Calculated properties

## perovskite CaCsF<sub>3</sub>, (001)-plane biaxial strain: +2%, cell clamped out of plane
PBE0@PBE results
calculated band gap: 9.96 eV

## WMo6C7 (P-6m2), +1.6% biaxial strain in the (11-20) plane, other dimensions held
MACE-MPA-0 (machine-learned potential) results
energy relative to the unstrained cell: 15.08 meV/atom
mean in-plane stress, positive in tension: 14.30 GPa